r2SCAN meta-GGA predicts that Ca substituting for Y (site 1 of 4) in Y4Al4O11 (Pm) (1 in 8) has a largest on-site spin moment of 0.020 μB. r2SCAN+D3(BJ) predicts that a La₂ZnIrO₆(010) slab (P2₁/c) (thickness t = 5.7 Å) has a largest on-site spin moment of 0.518 μB.